Si₀.₅Ge₀.₅(100) slab with one Si-bound OH and one Ge-bound H per dimer, alternating between the two sides of the row, surface O atom (bonded to H and Si; level with the surface's top heavy atom; one of 4 alike); r2SCAN ΔSCF on r2SCAN+rVV10 geometries (remark: one random arrangement of the alloy); core-level O 1s binding energy (from the vacuum level, calibrated to one measured line) 536.54 eV
gaseous ZrCl3(NC4H8), name: trichloro(pyrrolidino)zirconium; r2SCAN-D4//ωB97X-D3(BJ) (remark: not checked against measurements); vertical ionization energy 8.77 eV; adiabatic ionization energy 8.00 eV; vertical electron affinity 0.37 eV; adiabatic electron affinity 0.98 eV; anion vertical detachment energy 1.52 eV
α-cristobalite SiO2(101) with 4.9 single silanols per nm², band of the Si-O stretch of OH bonded to Ru and Si (mixed with the motion of the slab's own bonds; bend of CH bonded to two C and Ru; one mode per cell) at the reacting site after the step O-H* + Ru(EtCp)(dmpd) → O-Ru(EtCp)* + Hdmpd (dmpd = 2,4-dimethylpentadienyl), 1.6 nm² cell; PBEsol (remark: the product may have lower forms); mean length of the stretching bonds 1.668 Å
breakdown of CH₂NH₂ already adsorbed on Hf/N-terminated HfN(100) into CH₂* and NH₂*; harmonic transition-state theory on RPBE//rev-vdW-DF2 (remark: the program warned about an electronic state); log10 of the forward rate constant in s⁻¹ (200 °C) 4.8; log10 of the forward rate constant in s⁻¹ (300 °C) 6.5; log10 of the forward rate constant in s⁻¹ (400 °C) 7.7; log10 of the backward rate constant in s⁻¹ (300 °C, per site at unit coverages) 3.9
the reaction Hdmpd* → dmpd* + H* on Ru(10-15), Hdmpd: 2,4-dimethyl-1,3-pentadiene, dmpd: 2,4-dimethylpentadienyl; harmonic transition-state theory on r2SCAN+rVV10//rev-vdW-DF2 (remark: the same calculation in rev-vdW-DF2 missed its lab check on barriers); log10 of the forward rate constant in s⁻¹ (200 °C) 12.2; log10 of the forward rate constant in s⁻¹ (300 °C) 12.3; log10 of the forward rate constant in s⁻¹ (400 °C) 12.3; log10 of the backward rate constant in s⁻¹ (300 °C, per site at unit coverages) 4.9; log10 of the reaction probability per collision from the gas (300 °C) 0.0
H₂O on O/Ir(111) at an O precoverage of 9.7 atoms/nm², 1.03 nm² cell; optB88-vdW//rev-vdW-DF2 (remark: the same calculation in rev-vdW-DF2 missed its lab check on clean surfaces; the layer rearranges into a higher form than its reference, and a lower one may exist; the search may have missed a lower arrangement of the layer); adsorption energy (negative if bound) -0.33 eV; change in adsorption energy from the clean surface (positive if weaker) 0.20 eV
amorphous HfO2 with 6.7 OH per nm², reaction [C2H5O]* + HfCl4 → Cl* + [C2H5O]HfCl3 at a full inhibitor layer of ethanol (bound by EtOH + OH* → C2H5O* + H2O; 5.9 per nm²), less one molecule per cell,, 1.19 nm² cell; HSE06-D3(BJ)//r2SCAN+rVV10 (remark: not checked against measurements; one patch of a glass that a learned potential made; the separated products may be too high); reaction energy (from the separated reactants to the separated products) -0.49 eV
TaCl₅ adsorption complex on clean Cu(111), coverage 1.14 per nm², intact; r2SCAN+rVV10; shortest bond from adsorbate Ta to surface Cu 2.55 Å; shortest bond from adsorbate Cl to surface Cu 2.39 Å; largest change in Ta-Cl bond length on adsorption 0.180 Å
a-In–Ga–Zn–O with cation ratio In:Ga:Zn = 3:1:2, Zn atom (bonded to 4 O; 3.92 Å from the defect) at an O vacancy holding one H (charge +1; as H on metal; the missing O was bonded to 3 In and 1 Zn; nearest metals Zn at 1.7 Å, In at 2.2 Å, In at 2.5 Å, In at 2.6 Å and In at 3.4 Å); HSE06 on r2SCAN geometries (remark: such values missed their lab check; a learned potential made the glass; includes a lasting rearrangement of the glass); quadrupole coupling C_Q of ⁶⁷Zn -14.8 MHz
β-Si₃N₄ (0001) surface with NH₂ and NH densities of 6.0 and 6.0 nm⁻², respectively, reaction N-H* + GaMe3 → N-GaMe2* + CH4 (first ligand exchange), 1.50 nm² cell; ωB97M-V//r2SCAN+rVV10 with a CCSD(T) cluster correction (remark: r2SCAN+rVV10 missed its lab check on barriers); activation barrier (from the adsorbed state) 1.59 eV; transition-state energy (relative to the separated reactants) 0.48 eV; reverse barrier (from the adsorbed products) 1.63 eV
Si₂₈B₆P₄O₇₅ model of BPSG with three B and two P for every 14 Si, one Xe atom, at one cell's bottleneck, centred 1.57 Å from the nearest atom of the undisturbed glass, closest contact Xe to O 2.83 Å, at the transition state; r2SCAN+rVV10 (remark: the glass is a bond-switching model; a lower path may be missing); Bader charge of Xe 0.07 e; largest displacement of an atom of the glass 1.34 Å; strain energy of the glass 1.62 eV
gaseous [SrBr2]2; PBE0-D3(BJ); dipole moment 12.51 D; HOMO energy -6.88 eV; calculated HOMO-LUMO gap 4.64 eV; zero-point energy 8.1 kJ/mol; standard entropy at 298 K 474 J/(mol K); harmonic wavenumber of the strongest infrared band 179 cm-1
gas-phase reaction Pt(tfac)2 → Pt(tfac) + tfac, tfac: trifluoroacetylacetonato; a collision-limit estimate on ωB97M-V//PBE0-D3(BJ) (remark: not checked against measurements); log10 of an upper bound on the high-pressure rate constant in s⁻¹ (200 °C) -27.7; log10 of an upper bound on the high-pressure rate constant in s⁻¹ (300 °C) -18.9; log10 of an upper bound on the high-pressure rate constant in s⁻¹ (400 °C) -12.7
oxidative addition reaction Ir(CH₂CHCH₂)(CO)₃ + Si₂H₆ → Ir(CH₂CHCH₂)(SiH₃)₂(CO)₃ in the gas phase; transition-state theory with Eckart tunneling on PW6B95-D3(BJ)//ωB97X-D3(BJ) (remark: the same calculation in ωB97M-V missed its lab check on rates; part of the path wasn't followed, so the barrier may be higher; may be far slower at low pressure); log10 of the rate constant in cm³ molecule⁻¹ s⁻¹ (100 °C, high-pressure limit) -22.8; log10 of the rate constant in cm³ molecule⁻¹ s⁻¹ (200 °C, high-pressure limit) -21.0; log10 of the rate constant in cm³ molecule⁻¹ s⁻¹ (300 °C, high-pressure limit) -19.9; log10 of the rate constant in cm³ molecule⁻¹ s⁻¹ (400 °C, high-pressure limit) -19.0
oxygen vacancy (V_O) close to the interface between amorphous SiO₂ and amorphous InGaZnO₄, 2.2 Å into the amorphous InGaZnO4 from interface 1; TASK (remark: one site in one model; shallow levels aren't counted; a lower structure may be missing); stable charge with the Fermi level at the VBM of amorphous InGaZnO4 2 e; stable charge with the Fermi level at the CBM of amorphous InGaZnO4 0.00 e
CH₂C(C)NCHC* → CHC(C)NCHC* + H* on Ni(111); RPBE//rev-vdW-DF2; activation barrier from the adsorbed reactant 0.75 eV
a-InGaZnO₄ (cooling rate 270 K/ps), O atom (bonded to 1 In, 1 Ga and 1 Zn at 1.83 to 2.11 Å), defect-free, quenched sample 1; r2SCAN (remark: such values missed their lab check; a learned potential made the glass); quadrupole coupling C_Q of ¹⁷O 5.11 MHz; field-gradient asymmetry η 0.61
aqueous-phase scission of the germanium–silicon bond in GeH(SiH₃)F-SiH₃ (a molecular model for SiGe) by the OH⁻ ion, 3 further explicit waters, etchant at 1 mol/L, associative path; B3LYP-D4/C-PCM (remark: this method missed its lab check; rough, as its top isn't a saddle; a lower path may exist; ωB97M-V's barriers for Ge and SiGe are far above those from measured etch rates); Gibbs energy rise at 25 °C (between the two points that set ωB97M-V's barrier) 167.9 kJ/mol
the gas-phase dissociative electron attachment e⁻ + Me2C=CH2 → CH3C(CH2)2⁻ + H, parent molecule: isobutene; PBE0-D3(BJ)//ωB97X-D3(BJ) (remark: not checked against measurements); thermochemical threshold energy at 0 K 3.19 eV
gaseous AlFI2, 10 Pa in 100 Pa of N2; unimolecular rate theory on r2SCAN-D4//PBE0-D3(BJ) (remark: the same calculation in ωB97M-V missed its lab check on main-group rates); log10 of an upper bound on the total one-step unimolecular decomposition rate in s⁻¹ (100 °C) -30.7; log10 of an upper bound on the total one-step unimolecular decomposition rate in s⁻¹ (200 °C) -21.6; log10 of an upper bound on the total one-step unimolecular decomposition rate in s⁻¹ (300 °C) -15.8; log10 of an upper bound on the total one-step unimolecular decomposition rate in s⁻¹ (400 °C) -11.8
alpha-Al₂O₃ [R3̄c, #167], C_{O}-Hᵢ pair, charge 0, C1 symmetry; RPBE at r2SCAN's lattice; bond length H-C (at the defect) 1.092 Å
isolated O⁰–Sb⁰ atom pair, lowest electronic state found, head-on collision, by centre-of-mass energy; scalar-relativistic Hartree-Fock (remark: not checked against measurements); distance of closest approach (at 1 eV) 1.579 Å; distance of closest approach (at 3 eV) 1.491 Å; distance of closest approach (at 10 eV) 1.345 Å; distance of closest approach (at 30 eV) 1.169 Å; distance of closest approach (at 100 eV) 0.927 Å; distance of closest approach (at 300 eV) 0.688 Å
Si–Ge bond cleavage in SiH₂(GeH₃)-GeH₃ (SiGe cluster model) by HF with HCl in aqueous solution, 3 further explicit waters, etchant at 1 mol/L, its parts already together, direct path with no adduct; r2SCAN-D4/SMD//B3LYP-D4 (remark: this method missed its lab check; ωB97M-V's barriers for Ge and SiGe are far above those from measured etch rates); Gibbs energy barrier at 25 °C (largest rise from the reactants or any minimum reached first) 116.6 kJ/mol; log10 of the Eyring rate per bond in s⁻¹ (25 °C, 1 mol/L of preassociated etchant) -7.6
intact Al–O bond near the amorphous Al₂O₃/amorphous InGaZn₄O₇ interface, 0.9 Å into the amorphous Al2O3 from interface 1, total charge 0, reaction: Al-O + H2 → Al-H + H-O; r2SCAN (remark: one path at one site in one model; not checked against measurements); reverse barrier 0.39 eV